Within r2SCAN, harmonic, Co6BeSi12 [C2/m] (element: Be) is found to have an RMS displacement of Be along one axis at 298 K (r2SCAN) of 0.143 Å.